{"compound": "Ca2ZnSb2O8", "space_group": "C2/m", "method": "r2SCAN+rVV10", "V/N [Å³/atom]": 13}
{"compound": "SnGe2O6", "space_group": "C2/c", "method": "r2SCAN with the gap of HSE06, with independent particles", "maximum principal long-wavelength index of refraction": 1.77, "E_0 (Wemple-DiDomenico model) [eV]": 10.3}
{"compound": "Bi3Mg6InAl2Te6", "space_group": "P31m", "method": "r2SCAN+rVV10", "formation energy [eV atom⁻¹]": -0.7}
{"compound": "Pd2GaVO4", "space_group": "R-3m", "method": "DFT (r2SCAN)", "total magnetic moment per atom [μB/atom]": 0.0}
{"compound": "HgSi18C18", "space_group": "P-3m1", "method": "DFT (r2SCAN)", "V/N [Å³/atom]": 11}
{"compound": "Ca6Sn2NH", "space_group": "Fm-3m", "system": "temperature: 600, bands: hse06, carriers: holes, doping: 19", "method": "AMSET without the carriers' screening of phonons (r2SCAN's bands fitted to HSE06's, with spin-orbit coupling)", "hole mobility at 600 K (AMSET) [cm2/V·s]": 32, "AMSET-calculated p-type mobility at 600 K along the axis with the second-highest mobility [cm2/V·s]": 32, "ratio of POP to total scattering rate for holes in the pristine crystal at T = 600 K [%]": 94, "intrinsic hole–polar-phonon scattering rate at 600 K [per ps]": 106.4, "AMSET carrier mobility at a p-type doping level of 10¹⁹ cm⁻³ and T = 600 K [cm2/V·s]": 28, "AMSET electrical conductivity at 600 K for a hole concentration of 10¹⁹ cm⁻³ [S/cm]": 45}
{"compound": "Cs2AlTi2BO8", "space_group": "I-42d", "method": "DFT (r2SCAN)", "bulk modulus K [GPa]": 110}
{"compound": "K2MgSb", "space_group": "P4/nmm", "method": "DFT (PBEsol)", "density [g cm⁻³]": 2.32, "formation energy with respect to competing phases [meV/atom]": 34, "Fermi-level density of states [per eV per atom]": 0.32}
{"compound": "Zn4B6O13", "space_group": "I-43m", "system": "(110) surface plane", "method": "DFT (r2SCAN)", "surface energy [J m⁻²]": 1.3}
{"compound": "Na2PbNiO4", "space_group": "C2/c", "method": "r2SCAN+U", "phonon mean free path at 50% cumulative lattice thermal conductivity at 300 K (BTE, r2SCAN+U) [nm]": 30.6, "relative weight of four-phonon processes in the scattering of heat-conducting phonons at 300 K (r2SCAN+U Boltzmann transport) [%]": 5.6}
{"compound": "KCu3Se2", "space_group": "P-3m1", "method": "DD-r2SCANH with spin-orbit coupling", "calculated VBM–CBM gap [eV]": 2.2}
{"compound": "Sn2SeS", "space_group": "Pmc21", "system": "(012) surface", "method": "r2SCAN+rVV10", "surface energy [J m⁻²]": 0.4}
{"compound": "Mg6WO8", "space_group": "Cmmm", "method": "hybrid DFT (HSE06)", "calculated VBM–CBM gap [eV]": 1.6}
{"compound": "Cu6ThO8", "space_group": "Fm-3m", "system": "temperature: 300, grain: 50", "method": "Boltzmann equation in PET-OMat, on a structure that the potential relaxed and DFT didn't", "mean LTC in 50 nm grains at 300 K from Boltzmann transport calculations using a machine-learned force field [W m-1 K-1]": 4.06}
{"compound": "MgAl2SiP4", "space_group": "I-42m", "system": "(110) surface", "method": "r2SCAN+rVV10", "surface energy [J m⁻²]": 1.1}
{"compound": "Sm3Bi7", "space_group": "Immm", "method": "r2SCAN+rVV10", "density [g cm⁻³]": 10.20, "formation energy with respect to competing phases [meV/atom]": 27, "Fermi-level density of states [per eV per atom]": 0.54}
{"compound": "BaGa2Al2", "space_group": "I4/mmm", "method": "G₀W₀@r2SCAN", "hot-electron lifetime at 2 eV (G0W0) [fs]": 12.5, "G0W0 electron inelastic scattering length at 2 eV [nm]": 9.6, "G0W0 electron inelastic scattering length at 5 eV [nm]": 1.9, "hot-hole lifetime at 2 eV (G0W0) [fs]": 10.2, "hole IMFP at 2 eV (G0W0) [nm]": 5.1}
{"compound": "YCu2ScO4", "space_group": "R-3m", "method": "DFT (r2SCAN)", "total magnetic moment per atom [μB/atom]": 0.0}
{"compound": "K4Cu6O5", "space_group": "P-62c", "method": "r2SCAN+U", "V/N [Å³/atom]": 17}
{"compound": "Ni3BeZn2", "space_group": "P4/mmm", "method": "DFT (r2SCAN)", "density [g cm⁻³]": 8.25, "formation energy with respect to competing phases [meV/atom]": 6, "cohesive energy [eV atom⁻¹]": 3.77, "Fermi-level density of states [per eV per atom]": 0.31}
{"compound": "Rb4Ag3O2", "space_group": "P321", "method": "r2SCAN+rVV10", "density [g cm⁻³]": 4.76, "formation energy with respect to competing phases [meV/atom]": 206, "cohesive energy [eV atom⁻¹]": 2.60, "Fermi-level density of states [per eV per atom]": 0.47}
{"compound": "CrB-type YCo", "space_group": "Cmcm", "system": "(010) surface", "method": "DFT (r2SCAN)", "work function φ [eV]": 3.1}
{"compound": "Zn4CoS5", "space_group": "I-4", "method": "DFT (r2SCAN)", "total magnetic moment per atom [μB/atom]": 0.0}
{"compound": "Al3Se4", "space_group": "R-3m", "method": "r2SCAN+rVV10", "total magnetic moment per atom [μB/atom]": 0.0}
{"compound": "Ti5Be2B8", "space_group": "P2/m", "method": "DFT (r2SCAN)", "total magnetic moment per atom [μB/atom]": 0.0}
{"compound": "HgBe3F6", "space_group": "Cm", "system": "non-spin-polarized", "method": "r2SCAN+rVV10", "formation energy [eV atom⁻¹]": -3.1}
{"compound": "PrNdTe2", "space_group": "P-3m1", "method": "r2SCAN+rVV10", "intermediate-to-maximum principal plasma frequency ratio": 0.77, "solar-weighted absorptance of a planar surface [%]": 59, "plasmonic quality factor −ε_1/ε_2 at 800 nm": 0.12, "R(800 nm) [%]": 46, "variation of reflectance R with polarisation at 800 nm [points]": 0}
{"compound": "Nb6AlSb", "space_group": "Pm-3", "system": "(312) surface", "method": "DFT (PBEsol)", "surface energy [J m⁻²]": 2.2}
{"compound": "YIn2Ga3O9", "space_group": "P63cm", "system": "temperature: 300", "method": "Boltzmann equation in r2SCAN", "isotropic average of the lattice thermal conductivity tensor at 300 K (Boltzmann transport, r2SCAN meta-GGA) [W m-1 K-1]": 13.29, "minimum over directions of the r2SCAN lattice thermal conductivity (LTC) at 300 K [W m-1 K-1]": 12.6, "r2SCAN Boltzmann-transport lattice thermal conductivity anisotropy (highest/lowest direction) at 300 K": 1.17, "⟨Γ/ω⟩ (phonon BTE, r2SCAN, 300 K) [%]": 1.80, "relative coherence contribution to the lattice thermal conductivity at 300 K (BTE, r2SCAN) [%]": 5.36}
{"compound": "ordered Mg0.5Zn0.5O", "space_group": "R-3m", "method": "DFT (r2SCAN)", "density [g cm⁻³]": 5.32, "formation energy with respect to competing phases [meV/atom]": 50, "cohesive energy [eV atom⁻¹]": 4.47}
{"compound": "Lu5Mo2O12", "space_group": "C2", "system": "temperature: 300", "method": "r2SCAN+U", "remark": "without scattering by spins", "r2SCAN+U Boltzmann-transport lattice thermal conductivity κ_l along the highest-κ direction at 300 K [W m-1 K-1]": 5.00, "average lattice thermal conductivity of the isotopically pure crystal at 300 K (BTE, r2SCAN+U) [W m-1 K-1]": 4.39, "lattice thermal conductivity along the a axis at 300 K from the Boltzmann transport equation with r2SCAN+U [W m-1 K-1]": 4.40, "lattice contribution to the thermal conductivity along b at 300 K (Peierls–Boltzmann equation, r2SCAN with a Hubbard U correction) [W m-1 K-1]": 5.00, "phonon thermal conductivity in the c direction at 300 K from the BTE with r2SCAN+U force constants [W m-1 K-1]": 3.58}
{"compound": "SmAl2C2", "space_group": "Pnma", "method": "DFT (r2SCAN)", "density [g cm⁻³]": 5.82, "formation energy with respect to competing phases [meV/atom]": 241, "Fermi-level density of states [per eV per atom]": 0.40}